Computed values

An O atom (of a hydroxyl; neighbours In at 2.29 Å (which has 6 O), In at 2.34 Å (6 O), In at 2.43 Å (6 O); H at 0.974 Å; 0.97 Å from the defect) at interstitial H (charge +1; as a hydroxyl; nearest metals In at 2.6 Å, In at 2.7 Å, In at 2.7 Å, Ga at 2.9 Å and In at 3.0 Å) in amorphous In-Ga-Zn-O (In:Ga:Zn = 10:1:1) (broadened by 1 eV, energy scale aligned to the experimental peak of ZnO) was studied in r²SCAN with a full core hole (remark: not checked against measurements; a learned potential made the glass), where its X-ray absorption cross section at the single peak of the oxygen K edge equals 1.84 Mb.

the gas-phase dissociation HfF4(C2H4)⁺ (in loosely held pieces) → HfF4⁺ + C2H4 was studied in ωB97M-V//ωB97X-D3(BJ) (remark: not checked against measurements), where its energy of dissociation at 0 K equals 4.21 eV.

an adlayer of CN on Si/Ti-terminated Ti5Si3(0001) (1.44 nm² cell) was studied in optB88-vdW//rev-vdW-DF2 (remark: not checked against measurements; its magnetic state may differ from rev-vdW-DF2's; the program warned about an electronic state), where its mean formation energy per adsorbate at 2.8 per nm², referenced to CH₄(g), NH₃(g) and H₂(g) equals 0.73 eV, its mean formation energy per adsorbate at 3.5 per nm², referenced to CH₄(g), NH₃(g) and H₂(g) equals 1.02 eV and its mean formation energy per adsorbate at 4.2 per nm², referenced to CH₄(g), NH₃(g) and H₂(g) equals 1.21 eV.

Within harmonic transition-state theory on RPBE//rev-vdW-DF2, the reaction Ta(N(CH3)2)(NH3)* → Ta(N(CH3)2)(NH2)* + H* on N-terminated ε-TaN(10-11) is found to have a log10(k1/s⁻¹), forward step, T = 200 °C of 3.3, a log10(k1/s⁻¹), forward step, T = 300 °C of 4.9, a log10(k1/s⁻¹), forward step, T = 400 °C of 6.0 and a 300 °C reverse rate constant per site at unit coverages, log10(k/s⁻¹) of -4.2.